Calculated properties

| crystal | case | functional | closest bonding distance of adsorbate N to surface Ru [Å] |
|---|---|---|---|
| N2H4 on Ru(0001) with one hcp-hollow O per four surface Ru atoms in a (2×2) arrangement | associative (non-dissociative) adsorption at 0.99 nm⁻² | vdW-DF2 | 2.29 |